Computed values

free-standing (110) slab of polar orthorhombic (Pca21) HfO$_{2}$ with 8 cation layers, polar axis c, with 1 × (O replaced by 2 Cl) on each face per 36 Å² cell by r2SCAN+rVV10 (remark: not checked against measurements) → film-center polar displacement along the bulk polar direction divided by the bulk polar displacement 90 %, modulus of the in-plane polar displacement u$_{IP}$ (cations relative to anions, slab centre) 0.259 angstrom, magnitude of the cation off-centring relative to the anions, perpendicular to the surface, at the centre of the film 0.000 angstrom